LaY2ZrO in P4/mmm, No. 123 by HSE06 -> density of states within about 0.2 eV of the Fermi level 0.892 states/eV per atom
Sr2NiAl in R3m by HSE06 (remark: without LO-TO splitting) -> highest zone-center phonon frequency 265 cm-1
ThSi2-type YSi2 in I41/amd, +1.5% uniaxial strain along [100] by r2SCAN (remark: without LO-TO splitting) -> highest zone-center phonon frequency 425 cm-1
Ca3Ir2Au in P4/mmm by MACE-MPA-0 (machine-learned potential) (remark: without LO-TO splitting) -> highest zone-center phonon frequency 195 cm-1
CuGe2Te3 in Imm2, No. 44 by PET-OMat-S (machine-learned potential) -> formation energy -0.04 eV/atom
VTiSn2C4 in P3m1, No. 156, constrained to the HfTiSn2C4 lattice by PBEsol -> density of states within about 0.2 eV of the Fermi level 0.426 states/eV per atom
Sn3C5 in P-43m, No. 215 by PBEsol -> lowest optical phonon at the zone centre (negative if imaginary) 145.5 cm⁻¹
SrLaPt2Ga2 in P-3m1, No. 164 by r2SCAN -> volume 23.5 Å³/atom